{"formula": "amorphous In-Ga-Zn oxide (In:Ga:Zn = 1:1:2)", "case": "O atom (bonded to 3 Zn at 1.88 to 1.91 Å), defect-free, quenched sample 2", "xc": "HSE06 on r²SCAN geometries", "remark": "such values missed their lab check; a learned potential made the glass", "C_Q(¹⁷O) [MHz]": 4.94}